Within r²SCAN+rVV10, the (110) tetragonal CoNi₄ surface in I4/m (film 7.8 angstroms in thickness) is found to have a WF of 4.47 eV.
Within DFT-HSE06, the (11-20) trigonal Nb₃VN₄ surface in P3m1 (film 7.8 angstroms in thickness) is found to have a WF of 3.81 eV.
the (010) monoclinic Ag₅Sn surface in C2/m (film 8.8 angstroms in thickness) was studied in DFT-PBEsol, where its density of states within about 0.2 eV of the Fermi energy equals 0.259 states/eV per atom.
Within HISS+SOC, a sheet of monoclinic IrPS₃Se in C2/m (thickness of 2 layers) is found to have an electron affinity of 3.69 eV.
Within EAM (force field), the (001) orthorhombic MgPd₂ surface in Pnma (film 4.1 angstroms in thickness) is found to have an E_surf of 0.93 J/m2.
A Pb-for-Al substitution (Pb_Al) in tetragonal Ba₂Al in I4/mmm (1-in-9 replacement) was studied in DFT-PBEsol, where its density of states within about 0.4 eV of the Fermi energy equals 0.870 states/eV per atom.
Within DFT-HSE06, a Te-for-Se substitution (Te_Se) in tetragonal AgAlSnSe₄ in I-4 (1-in-20 replacement) is found to have a cell length a of 6.036 Å, a c-axis length of 10.78 Å, a mean dopant-site bond length (CN = 3) of 2.710 Å and a lattice volume change on a per-atom basis of 1.164 %.
A Cd-for-Sb substitution (Cd_Sb) (9-fold site) in tetragonal Ti₂SiSb₃ in P-4m2 (1-in-12 replacement) was studied in rMS-RPBEl (remark: doubtful: the average over energy may be far from the value at the Fermi level itself, and can even change the other way), where its density of states within about 0.4 eV of the Fermi energy equals 0.459 states/eV per atom.